Calculated properties

Calculations on Nb substituting for Mo in a sheet of ZnMoF6 (1 in 4) with HISS yield an electron affinity χ of 6.3 eV.
With PET-MAD-S 1.6 (machine-learned potential), we obtain for Nb2IrPd intermetallic (space group P4/mmm) a volume of 16 Å³ per atom.